Calculated properties

Zn_Al in NiAl(100) (Al termination, depth 2.9 Å) by r²SCAN+rVV10 on rescaled rev-vdW-DF2 geometries (remark: the same calculation in rev-vdW-DF2 missed its lab check on pure metals) -> segregation energy (from the like site 5.7 Å deep, negative if this site is favored) -0.09 eV
titanium [P6₃/mmc], Ni substituting for Ti at the I2 intrinsic stacking fault on (0001) by PBEsol on r²SCAN geometries (remark: not checked against measurements) -> segregation energy (on the site nearest the fault plane, negative if bound) -0.046 eV, segregation energy (on the lowest site near the fault, negative if bound) -0.173 eV
platinum [Fm-3m], La replacing Pt at the peak of the γ-surface path for a 1/6[11-2] displacement on (111) by RPBE on r²SCAN geometries (remark: not checked against measurements) -> segregation energy (on the site nearest the fault plane, negative if bound) -0.454 eV
Co substituting for one N atom 2.1 Å below the (100) surface of TiN by BEEF-vdW on rescaled rev-vdW-DF2 geometries (remark: the same calculation in rev-vdW-DF2 missed its lab check on pure metals; a lower state may have been missed; a lower magnetic state may have been missed; reference state: a lower magnetic state may have been missed) -> segregation energy (from the like site 4.3 Å deep, negative if this site is favored) -0.04 eV
one Ni atom in Mo(100) (substitutional site, top surface layer) by RPBE on rescaled rev-vdW-DF2 geometries (remark: the same calculation in rev-vdW-DF2 missed its lab check on pure metals; reference state: run without spin, though it may be magnetic) -> segregation energy (from the like site 4.6 Å deep, negative if this site is favored) -1.64 eV
rhenium [P6₃/mmc], Be substituting for Re at the I2 intrinsic stacking fault on (0001) by RPBE on r²SCAN geometries (remark: not checked against measurements; the reference site may not be converged) -> segregation energy (on the site nearest the fault plane, negative if bound) 0.189 eV, segregation energy (on the lowest site near the fault, negative if bound) 0.026 eV
hafnium nitride [Fm-3m], iron on a hafnium site at a coherent twin boundary on (111) passing through the cation plane by r²SCAN (remark: not checked against measurements; the reference site may not be converged) -> segregation energy (on the site nearest the fault plane, negative if bound) 0.696 eV, segregation energy (on the lowest site near the fault, negative if bound) 0.110 eV, change in the fault energy per 1% of sites (estimated for a dilute random solution) 14.6 mJ/m²
tantalum [Im-3m], Co replacing Ta at the peak of the γ-surface path for a 1/2[1-11] displacement on (110) by RPBE on r²SCAN geometries (remark: not checked against measurements; this method finds another magnetic state) -> segregation energy (on the site nearest the fault plane, negative if bound) -0.030 eV
one rhodium atom incorporated on the silicon sublattice in the outermost plane of the silicon-terminated (011) face of IrSi, lattice parameters b < a < c by BEEF-vdW on rescaled rev-vdW-DF2 geometries (remark: the same calculation in rev-vdW-DF2 missed its lab check on pure metals; reference state: a whole plane shifted sideways, so it may depend on the slab's size) -> segregation energy (from the like site 4.5 Å deep, negative if this site is favored) -1.03 eV
GaSb [F-43m], Be on Ga's site at the coherent twin boundary on (111), a rotation twin, charge -1 by PBEsol on r²SCAN geometries (remark: not checked against measurements) -> segregation energy (on the site nearest the fault plane, negative if bound, from the side of the polar fault on which the guest's energy is lower) 0.040 eV, segregation energy (on the lowest site near the fault, negative if bound, from the side of the polar fault on which the guest's energy is lower) 0.008 eV
SiC [P63mc], interstitial Cu at the single Shockley stacking fault (3,1) on (0001), 4H polytype, Zhdanov numbers counted towards the Si face, charge +1 by r²SCAN (VASP) (remark: not checked against measurements; uncertain by about 0.005 eV from the potential step across the fault) -> segregation energy (on the lowest site near the fault's middle, negative if bound, from the side of the polar fault on which the guest's energy is lower) 0.014 eV
gold [Fm-3m], selenium on a gold site at a coherent twin boundary (CTB) on (111) by r²SCAN (VASP) (remark: not checked against measurements; a lower structure may be missing) -> segregation energy (on the site nearest the fault plane, negative if bound) -0.045 eV, segregation energy (on the lowest site near the fault, negative if bound) -0.050 eV
substitutional Sc impurity at a lattice site 1.2 Å beneath the (110) surface of Rh by rev-vdW-DF2 (remark: this method missed its lab check on pure metals; reference state: run without spin, though it may be magnetic) -> segregation energy (from the like site 5.2 Å deep, negative if this site is favored) -0.35 eV
gallium phosphide [F-43m], oxygen on a phosphorus site at a coherent twin boundary (CTB) on (111), rotational twin, defect charge q = +1 by PBEsol on rescaled r²SCAN geometries (VASP) (remark: not checked against measurements; uncertain by about 0.005 eV from the potential step across the fault) -> segregation energy (on the site nearest the fault plane, negative if bound, from the side of the polar fault on which the guest's energy is lower) -0.034 eV
IrAl [Pm-3m], substitutional V on the Ir sublattice at an anti-phase boundary on (110), 1/2[1-11] translation, with the structure then moved off ideal parallel to the fault plane by r²SCAN (remark: not checked against measurements) -> segregation energy (on the site nearest the fault plane, negative if bound) 0.185 eV
one Sc atom filling a single Si vacancy in the uppermost plane of the Co/Si-terminated CoSi (100) facet by BEEF-vdW on rescaled rev-vdW-DF2 geometries (remark: the same calculation in rev-vdW-DF2 missed its lab check on pure metals) -> segregation energy (from the like site 4.4 Å deep, negative if this site is favored) -1.10 eV